Calculated properties

Crystal, Symmetry, System, Functional, Result, experiment
Ag₃MgF₆, P2₁/c, -, HSE06, V/N 13.8 Å³ per atom, -
CuIn3Sb2Te2, P-4m2, -, HSE06, calculated band gap 0.51 eV, -
YPd₂Ge, Pnma, -, r²SCAN, G 46 GPa; elastic modulus 123 GPa, -
Mn₆Rh₅Ga, Cmmm, -, r²SCAN, magnetic moment per atom 0.00 μB per atom, -
ZnS, P6₂22, -, G0W0 with spin-orbit coupling, calculated band gap 2.93 eV, "ZnS (β, F-43m): band gap = 3.6 eV (0 K)"
scheelite-type RbReO₄, -, -, TASK, calculated band gap 5.14 eV, -
In₁₆O₂₃, P1, spin-restricted, r²SCAN, calculated lowest direct bandgap 1.46 eV, -
Sc₅Hf₅Si₆, Amm2, -, r²SCAN, bulk modulus B_0 111 GPa, -